According to r2SCAN+D3(BJ), HP1-SiS2 (-3.6% strain along the [001] axis, no transverse cell relaxation) has a CBM effective mass of 0.55 m₀. According to r2SCAN+rVV10, FePd5 [#65] has a DOS within ~0.2 eV of E_F of 0.699 states/eV per atom, a spin polarisation in the vicinity of the Fermi level of -52.20 % and a maximum atom-resolved spin moment of 3.519 Bohr magnetons. According to MACE-MPA-0 (machine-learned potential), Ti5Sb [Cmmm] (remark: doubtful: it relaxed to a cell whose proportions differ from the given one's by over 8%) has a formation enthalpy of -0.23 eV/atom. At the r²SCAN level, ordered Ca3Sn0.5Si0.5O [#123] (under biaxial strain of +1.2% in the (110) plane) shows an out-of-plane strain ε_⊥ for the (110) orientation of -0.531 %. According to MS1, ZrCoGe [#62] (under biaxial strain of +1% in the (001) plane) has a DOS within ~0.4 eV of E_F of 0.655 states/eV per atom. According to PBEsol, CrPd6Au2 [#12] has an average distance from the Cr site to its 12 nearest neighbors of 2.752 Å. At the HSE06 level, CdScAlSe2Te2 [#5] shows a calculated direct band gap of 2.371 eV. According to AM05, WO3 [#221] has a ΔE (vs. P21/c phase) of 25.27 meV atom⁻¹.